monoclinic VTiNaO4 (P2_1); r2SCAN+U; magnetic moment 0.00 μ_B/atom
tetragonal Ru2CaGeAs (I4mm); r2SCAN+rVV10; magnetic moment 0.00 μ_B/atom
orthorhombic WCsO2N (Pbcm); r²SCAN; incompressibility 22 GPa
hexagonal UMn2N3 (P6_3/mmc); the learned potential PET-OMATPES, at its own relaxed structure and not DFT's; MLIP-relaxed volume 13.62 Å³ per atom; formation energy from a machine learning potential at its own optimized geometries -0.782 eV per atom; ML-potential decomposition energy (negative if stable, all structures relaxed with the same potential) 251 meV per atom
YPtIn2 (Cmcm), compare: elements; GGA-PBEsol; V_0 (PBEsol) 21.45 Å³ per atom; PBEsol formation enthalpy ΔH_f at 0 K -0.798 eV per atom
trigonal SnHfBa2O6 (P-3m1); HSE06; theoretical E_g 5.62 eV
orthorhombic MnLuO3; r2SCAN+U; density 8.38 g/cc; E_compound − E_competing phases 34 meV per atom
FeTiF7 (Imma); r2SCAN+U; density 3.01 g/cc; E_compound − E_competing phases 40 meV per atom
monoclinic Nb2KCsSe6 (Cm); HSE06; theoretical E_g 0.29 eV
tetragonal Sn2In2Ba3 (P4_2/mnm); r²SCAN; cell volume per atom 39.0 Å³ per atom
Li7Zn5Sc3S13 (P3m1); r²SCAN; cell volume per atom 18.0 Å³ per atom
hexagonal CrBe2N3 (P6_3/mmc); r²SCAN (remark: the magnetic order is undecided); magnetic moment 0.15 μ_B/atom
tetragonal Fe2USi2 (I4/mmm), spin-restricted; r²SCAN; enthalpy of formation -0.35 eV per atom
orthorhombic Al3Ni2La (Cmcm); GGA-PBE; magnetic moment 0.00 μ_B/atom
monoclinic WCoMgCl7 (C2/m); r2SCAN+U+rVV10 (remark: the magnetic order is undecided); magnetic moment 0.30 μ_B/atom
cubic Ru4Co3CuO12 (Im-3); PBE+U; enthalpy of formation -1.11 eV per atom